Simulation summary

H2InTiO4 in #6, with the lattice vectors of H2InCrO4 by GGA-PBE → total magnetic moment per atom 0.12 μB/atom
defect chalcopyrite MnGa2S4, spin-polarized, FM by AM05 → total magnetic moment per atom 0.71 μB/atom
V3MoO6 in #146 by LDA → total magnetic moment per atom 0.30 μB/atom
NaLiFe2F6 in #38, uniaxial [001] strain of -1% by GGA-PBEsol → total magnetic moment per atom 0.80 μB/atom
Bi2MnFeO6 in #146 by LAK → total magnetic moment per atom 0.77 μB/atom
VSnS4 in C2/m by rVV10 → total magnetic moment per atom 0.12 μB/atom
FeZr2O5 in Cmcm by PBE+U → total magnetic moment per atom 0.50 μB/atom
CrCo2Al in #225, +0.8% biaxial strain parallel to (001) by GGA-PBEsol → total magnetic moment per atom 0.75 μB/atom; vs measured: unstrained CrCo2Al (Fm-3m): saturation moment per atom = 0.388 μB (ground state)
RuNiCo2 in #123, at a pressure of 6 GPa by revPBE → total magnetic moment per atom 1.13 μB/atom
IrSbFe2O6 in #36 by PBE+U → total magnetic moment per atom 0.75 μB/atom
TiWCN in #156, uniaxial [0001] strain of -3% by GGA-PBEsol → total magnetic moment per atom 0.00 μB/atom
ScFeCl6, 2D sheet, +1% in-plane biaxial strain by rSCAN → total magnetic moment per atom 0.62 μB/atom
Mn2Fe4CdGe in R-3m by TPSS → total magnetic moment per atom 1.44 μB/atom
CoCu in #187, uniaxial [11-20] strain of +1% by RPBE → total magnetic moment per atom 0.81 μB/atom
CrMoC2 in R-3m by GGA-PBE → total magnetic moment per atom 0.43 μB/atom
VSe2, sheet, +0.5% biaxial strain in its plane by GGA-PBE (remark: not the ground state; doubtful) → total magnetic moment per atom 0.23 μB/atom